Computed values

lithium magnesium aluminum fluoride (LiMgAlF₆) (P312, trigonal), temperature: 300
functional: DFT-PBEsol
κ_lat,c (300 K, BTE, PBEsol): 6.78 W m⁻¹ K⁻¹

MgV2O3 (P-3m1), temperature: 300
functional: Boltzmann equation in r²SCAN+U
mean relative phonon linewidth at 300 K (r2SCAN+U): 0.5 %
relative contribution of phonon coherences to the lattice thermal conductivity at 300 K (BTE, r2SCAN+U): 0.72 %

Mg₃B₅C (P6̄m2, hexagonal), spin-orbit: if heavy
functional: r²SCAN with the coupling to phonons
r2SCAN electronic specific heat coefficient γ, including any spin-orbit correction: 5.02 mJ/(mol K²)

BeGaAsTe (Pna21)
functional: r²SCAN+rVV10
min. optical phonon freq. (Γ point): 61 1/cm
wavenumber of the highest vibrational mode at the Brillouin zone center with TO–LO splitting: 558 1/cm
largest principal static dielectric constant: 11.4

IrPtP₃S (P2₁, monoclinic)
functional: DFT-r2SCAN
theoretical energy gap: 1.16 eV

Ba3SrSc2Ta2O12 (Pn-3m), (110) surface
functional: DFT-r2SCAN
surface energy: 1.55 J/m^2

Fe-Ni compound FeNi₃ (P6₃/mmc, hexagonal)
functional: DFT-PBEsol
phonon contribution to the resistivity at T = 300 K along the best-conducting axis: 2.43 μΩ-cm
average transport spin polarization P (phonon scattering only): 95 %
abs(mean current spin polarization), e–ph scattering only: 95 %
max. current spin polarization P_max over all directions (e–ph scattering only): 96 %

scandium monosilicide (Pnma, orthorhombic), spin-orbit: if heavy
functional: DFT-r2SCAN
r2SCAN square-wire resistivity ρ (w = 8 nm, T = 300 K, any SOC correction included): 15.0 μΩ-cm

BaMgThTiO₆ (Pc, monoclinic)
functional: DFT-r2SCAN
density ρ: 7.06 g cm⁻³
formation energy with respect to competing phases: 110 meV per atom
cohesive energy: 6.59 eV atom⁻¹

calcium dysprosium manganese boride (CaDy₃Mn₄B₁₆) (Pm, monoclinic)
functional: DFT-r2SCAN
shear modulus: 194 GPa
Young's modulus E: 433 GPa

rutile hafnium(IV) oxide
functional: r²SCAN0
enthalpy of formation: -3.84 eV atom⁻¹
lab value: HfO2 (phase not stated): formation enthalpy -1120 kJ/mol (298 K)

Ba-Sr-Pt-Zn compound BaSrPtZn (R3m, rhombohedral)
functional: rev-vdW-DF2
density ρ: 5.88 g cm⁻³
formation energy with respect to competing phases: 13 meV per atom
N(E_F): 0.54 per eV per atom

ScBN2 (R-3m)
functional: DFT-HSE06
theoretical E_g (direct): 4.28 eV
density ρ: 2.97 g cm⁻³
formation energy with respect to competing phases: 251 meV per atom

hafnium zirconium aluminum silicide (HfZrAl₅Si) (Pmma, orthorhombic), (112) surface
functional: DFT-r2SCAN
vacuum work function: 4.10 eV

Sr4Re6O19 (P-3m1), (10-11) surface
functional: DFT-r2SCAN
surface energy: 0.94 J/m^2

cesium barium phosphide (CsBaP) (P4/nmm, tetragonal)
functional: r²SCAN+rVV10
K_0: 17 GPa

CaAl₂SiS₆ (Cccm, orthorhombic)
functional: DFT-r2SCAN
enthalpy of formation: -1.34 eV atom⁻¹

BeGaBO4 (I-4)
functional: DFT-r2SCAN
mean atomic volume: 8.8 Å^3/atom

vanadium ruthenium silicide (V₂RuSi) (Pma2, orthorhombic)
functional: DFT-r2SCAN
enthalpy of formation: -0.61 eV atom⁻¹

nickel aluminum silicide (NiAlSi) (F4̄3m, cubic)
functional: DFT-r2SCAN
lowest plasma energy E_p over electric-field directions: 7.38 eV
principal plasma energy ratio ħω_p,mid/ħω_p,max: 1
solar absorptivity of a planar surface: 34 %
daylight transmittance at a film thickness of 10 nm: 67 %
LSPR quality factor −ε′/ε″ (λ = 800 nm): 4.93
reflectance (800 nm): 90 %

calcium zinc phosphide (CaZnP₂) (P2₁/m, monoclinic)
functional: DFT-r2SCAN
density ρ: 3.58 g cm⁻³
formation energy with respect to competing phases: 76 meV per atom
cohesive energy: 3.40 eV atom⁻¹

Na2LiMgB6C6 (R3)
functional: DFT-r2SCAN
relative width of the superconducting gap distribution on the Fermi surface (r2SCAN functional): 123 %
intrinsic coherence length ξ_0 from r²SCAN: 9 nm
r2SCAN London penetration depth λ_L in the clean limit: 86 nm
twice the first moment of the Eliashberg function α²F(ω) in r2SCAN: 5363 meV²
ω_log (r2SCAN): 62.1 meV

Ru-Al compound RuAl₃ (I4/mmm, tetragonal), (111) surface
functional: DFT-r2SCAN
surface energy: 1.24 J/m^2

AgIr3O8 (Cmmm)
functional: DFT-r2SCAN
theoretical energy gap: 0.00 eV